Calculated properties

bare W(110) slab, diethyl sulfide adsorbed, A = 1.13 nm² per cell | transition-state theory on r2SCAN+rVV10 | Arrhenius activation energy of molecular desorption (250 °C) 2.41 eV | log10 of the prefactor of molecular desorption in s⁻¹ (250 °C) 17.4 | log10 of the rate constant of molecular desorption in s⁻¹ (150 °C) -11.3 | log10 of the rate constant of molecular desorption in s⁻¹ (250 °C) -5.8 | log10 of the rate constant of molecular desorption in s⁻¹ (350 °C) -2.1 | log10 of the rate constant of molecular desorption in s⁻¹ (450 °C) 0.6